DFT results

We ran GGA-PBEsol on the (11-20) surface of WC-type NbN (P-6m2) (10.3 Å film) and found that its surface formation energy is 3.21 J m⁻².
We ran r²SCAN+rVV10 on the (100) surface of WMo₃N₂ (Imm2, no. 44) (4.2 Å thick film) (remark: doubtful: it includes the strain energy of another functional's geometry) and found that its surface formation energy is 2.44 J m⁻².
We ran GGA-PBE on the (101) surface of Zr₂Si (I4/mcm, no. 140) (10.3 Å thick film) (remark: doubtful: it includes the strain energy of another functional's geometry) and found that its surface formation energy is 1.97 J m⁻².
We ran rigid-ion Morse (force field) on the (100) surface of ZrTiO₄ (Pmn2₁, no. 31) (5.8 Å thick film) and found that its surface formation energy is 0.63 J m⁻².
We ran r2SCAN meta-GGA on the (100) surface of α-ZrSi (Pnma, no. 62) (13.9 Å thick film) and found that its surface formation energy is 2.46 J m⁻².
We ran GGA-PBEsol on the (001) surface of rock-salt HfN (Fm-3m, no. 225) (6.8 Å thick film) and found that its surface formation energy is 1.68 J m⁻².
We ran GGA-PBEsol on the (100) surface of γ-P₃N₅ (6.5 Å thick film) and found that its surface formation energy is 3.66 J m⁻².
When the (100) surface of orthorhombic RuB₂ (4.3 Å thick film) is calculated with GGA-PBEsol, the surface formation energy is 3.09 J m⁻².
When the (110) surface of TiTaO4 (I41md) (4.8 Å film) is calculated with GGA-PBE, the surface formation energy is 0.94 J m⁻².
When the (11-20) surface of VReB4 (P-6m2) (8.6 Å film) is calculated with MACE-MPA-0 (machine-learned potential), the surface formation energy is 2.78 J m⁻².
We ran DFT-LDA on the (11-20) surface of IrPtAu₂ (P-6m2, no. 187) (8.3 Å thick film) and found that its surface formation energy is 1.85 J m⁻².
When the (010) surface of NbWSi4 (P21/m) (9.1 Å film) is calculated with GGA-PBE (remark: doubtful: it includes the strain energy of another functional's geometry), the surface formation energy is 2.10 J m⁻².
When the (001) surface of MnP-type NiSi (Pnma, no. 62) (13.8 Å thick film) is calculated with MACE-MPA-0 (machine-learned potential), the surface formation energy is 1.89 J m⁻².
We ran PET-MAD-S 1.6 (machine-learned potential) on the (010) surface of Mo2GeSi3 (Amm2) (4.6 Å film) and found that its surface formation energy is 1.97 J m⁻².
We ran rigid-ion Morse (force field) on the (100) surface of BaZrO₃ (I4/mcm, no. 140) (11.9 Å thick film) (remark: doubtful) and found that its surface formation energy is 2.14 J m⁻².
We ran GGA-PBEsol on the (10-10) surface of Mg₃Zn₂CdO₆ (P31m, no. 157) (10.0 Å thick film) and found that its surface formation energy is 1.19 J m⁻².
When the (110) surface of Li₂AgIn (F-43m, no. 216) (11.5 Å thick film) is calculated with GGA-PBEsol, the surface formation energy is 0.88 J m⁻².
When the (010) surface of ZrTiNbN₃ (Imm2, no. 44) (8.8 Å thick film) is calculated with rev-vdW-DF2 (remark: doubtful: it includes the strain energy of another functional's geometry), the surface formation energy is 1.62 J m⁻².
When the (11-20) surface of Mg₂CdZnS₄ (P3m1, no. 156) (6.0 Å thick film) is calculated with RPBE (remark: doubtful: it includes the strain energy of another functional's geometry), the surface formation energy is 0.44 J m⁻².
We ran revTPSS on the (010) surface of HfZrO₄ (Pc, no. 7) (5.2 Å thick film) (remark: doubtful: it includes the strain energy of another functional's geometry) and found that its surface formation energy is 1.27 J m⁻².
When the (11-20) surface of HfWC (P3m1, no. 156) (4.6 Å thick film) is calculated with SevenNet-0 (machine-learned potential), the surface formation energy is 2.69 J m⁻².
We ran r2SCAN meta-GGA on the (010) surface of AgAlO2 (Pna21) (6.9 Å film) and found that its surface formation energy is 1.57 J m⁻².
When the (001) surface of TaSi2 (I4/mmm) (12.2 Å film) is calculated with RPBE, the surface formation energy is 1.73 J m⁻².
When the (111) surface of Ir₂P (Fm-3m, no. 225) (9.7 Å thick film) is calculated with GGA-PBE, the surface formation energy is 1.82 J m⁻².
We ran PET-OMat-S (machine-learned potential) on the (100) surface of HfTi₃ (Imm2, no. 44) (7.5 Å thick film) and found that its surface formation energy is 1.77 J m⁻².
We ran rVV10 on the (001) surface of face-centered cubic Pt (9.9 Å thick film) (remark: doubtful: it includes the strain energy of another functional's geometry) and found that its surface formation energy is 2.05 J m⁻². In the lab, Pt (Fm-3m) shows a mean surface energy of 2.28 J/m² (at the melting point).
We ran GGA-PBE on the (11-20) surface of RuIr (P-6m2, no. 187) (4.1 Å thick film) (remark: doubtful: it includes the strain energy of another functional's geometry) and found that its surface formation energy is 3.19 J m⁻².
When the (10-10) surface of MgPb (R-3m, no. 166) (9.3 Å thick film) is calculated with GGA-PBE, the surface formation energy is 0.46 J m⁻².
We ran GGA-PBEsol on the (11-20) surface of Cd2SSe (P3m1) (6.3 Å film) and found that its surface formation energy is 0.36 J m⁻².
When the (11-20) surface of Pb₄CdSTe₄ (R3m, no. 160) (8.8 Å thick film) is calculated with SCAN (remark: doubtful: it includes the strain energy of another functional's geometry), the surface formation energy is 0.22 J m⁻².
We ran revPBE on the (100) surface of HfTiSi₂ (Pmn2₁, no. 31) (7.4 Å thick film) (remark: doubtful: it includes the strain energy of another functional's geometry) and found that its surface formation energy is 1.81 J m⁻².
When the (111) surface of NiSi₂ (Fm-3m, no. 225) (12.4 Å thick film) is calculated with DFT-LDA, the surface formation energy is 1.27 J m⁻².